Compound; Case; Functional; Remark; Result
CH₃CCH/TaSi₂(10-12) (Si-terminated); -; rev-vdW-DF2; this method missed its lab check on binding energies; "harmonic free energy of adsorption at 10 Pa (200 °C) -1.15 eV; harmonic free energy of adsorption at 10 Pa (300 °C) -0.87 eV; harmonic free energy of adsorption at 10 Pa (400 °C) -0.60 eV"
InGaZnO₄ in the amorphous state; "O atom (bonded to 1 In, 1 Ga and 2 Zn; 3.36 Å from the defect) at interstitial H (charge +1; as a hydroxyl; nearest metals Ga at 2.4 Å, Ga at 2.5 Å, Zn at 2.7 Å, Ga at 3.0 Å and Ga at 3.1 Å)"; DFT-r2SCAN; "such values missed their lab check; a learned potential made the glass"; "quadrupole coupling C_Q of ¹⁷O -1.56 MHz; field-gradient asymmetry η 0.37"
Si₃₆N₂₂C₂₈H₅₄ model of a-SiCN:H at 39 at% H; reaction Si-CH3 + CH3OH → Si-OCH3 + CH4 of one molecule with one Si-CH3 bond, at one 1.86 Å bond picked for a low transition state, with the attacked Si bonded to 2 N and 2 C, and the leaving C to 3 H and 1 Si at angles of 110°, 111° and 112° to the bond; transition-state theory on r2SCAN+rVV10; "not checked against measurements; the glass is a bond-switching model; no tunnelling or back reaction"; log10 of the prefactor in s⁻¹ (including the zero-point term, 900 °C) 12.4
4H-SiC:B (P63mc, [B] = 1.0×10²¹ cm⁻³, 2.08% of C sites); periodic array of neutral dopants, site beside 4 Si (quasi-cubic), at the undoped r2SCAN lattice, site symmetry 3m, no spin-orbit coupling; LAK on r2SCAN geometries; "not checked against measurements; another form is close in energy, and other methods may prefer it"; "Fermi level below the valence band edge (undoped host with as many holes in rigid bands) 0.165 eV; density of states at the Fermi level (undoped host with as many holes in rigid bands) 9.2e+21 per eV per cm³"